At the DFT (r2SCAN) level, triclinic KSm(SO4)2 in #2 shows an electron density of states mass of 5.6 m_e, an effective density of conduction states at 300 K of 3.3e+20 per cm³, a distance to the next conduction band of 0.11 eV, a hole mass of 9.2 m_e, a hole density of states mass of 13 m_e and an effective density of valence states at 300 K of 1.1e+21 per cm³.
At the r²SCAN+rVV10 level, monoclinic C6H5NO4S in #14 shows an electron density of states mass of 7.7 m_e, an effective density of conduction states at 300 K of 5.4e+20 per cm³, a distance to the next conduction band of 0.00 eV, a hole mass of 2.5 m_e, a hole density of states mass of 4.6 m_e and an effective density of valence states at 300 K of 2.5e+20 per cm³.